{"compound": "AlN(000-1) covered with H", "system": "neutral Y atom on Al's site, H on 75% of the outermost-layer atoms, 1.00 nm² cell", "method": "RPBE//r2SCAN+rVV10", "remark": "r2SCAN+rVV10 missed its lab check", "segregation energy from the sixth atomic layer to the second atomic layer (negative if favourable) [eV]": -0.31}
{"compound": "Cl-covered Si(110)", "system": "neutral S atom on Si's site, slab model with a 1.25 nm² lateral cell", "method": "r2SCAN+rVV10", "remark": "this method missed its lab check; includes a rearrangement of the surface; includes the strain of a crowded layer", "total-energy difference E_2nd layer − E_6th layer [eV]": -0.12, "segregation energy to the 4th atomic layer from the 6th (negative = energetically favored) [eV]": -0.02, "surface segregation energy, layer 6 to layer 1, with the Cl on the top-layer site desorbed as ½ Cl2 (negative if favorable) [eV]": -0.28}
{"compound": "Cl-covered Si(110)", "system": "neutral N atom on Si's site, slab model with a 1.25 nm² lateral cell", "method": "rev-vdW-DF2//r2SCAN+rVV10", "remark": "r2SCAN+rVV10 missed its lab check; includes a rearrangement of the surface; includes the strain of a crowded layer", "total-energy difference E_2nd layer − E_6th layer [eV]": -0.80, "segregation energy, 6th atomic layer → 3rd atomic layer (negative = favourable) [eV]": -0.27, "segregation energy to the 4th atomic layer from the 6th (negative = energetically favored) [eV]": -0.08}